Computed values

compound & symmetry & system & functional & remark & volume [Å³/atom] \\
\hline
V2TiWS8 & Pmm2 & - & rVV10 & - & 18 \\
InGaSTe & #164 & - & BEEF-vdW & - & 31 \\
TiNbVW & #216 & at 1.5 GPa & PBEsol & - & 15 \\
wurtzite BeSe & - & - & LDA & - & 16 \\
K2AgCuTe2 & #187 & - & PET-MAD-S 1.6+D3(BJ) (machine-learned potential) & - & 29 \\
Ca$_{2}$CuO$_{2}$Cl & #166 & - & PBEsol & - & 18 \\
InAl3P2Sb2 & R3m & - & optB88-vdW & - & 27 \\
In$_{2}$S$_{2}$Se & #44 & - & r²SCAN & - & 28 \\
Mg3HgS4 & Cmmm & - & HISS & - & 18 \\
Ti$_{2}$MoRuN$_{2}$ & #44 & - & HSE06 & - & 12 \\
WMoGe2Si2 & Amm2 & - & OFR2 & - & 14 \\
Al$_{2}$PSb & #160 & +1.5% uniaxial strain along [0001] & r²SCAN & - & 25 \\
FePdP & P4/nmm & - & HSE06 & doubtful & 13 \\
TiP-type MoC & - & - & LDA & - & 10 \\
Hf$_{2}$CN$_{4}$ & #164 & +2% uniaxial strain along [0001] & HSE06 & - & 12 \\
NaCsTa$_{2}$S$_{4}$ & #164 & - & PBEsol & - & 19 \\